We ran PBEsol on NbAg3SeTe3 [R3m] and found that its C13 is 18.53 GPa, its C33 is 39.69 GPa, its C44 is 15.55 GPa, its ν (Hill average) is 0.285, its longitudinal sound speed in the polycrystalline material is 2.615 km s⁻¹ and its polycrystalline shear wave velocity is 1.435 km s⁻¹.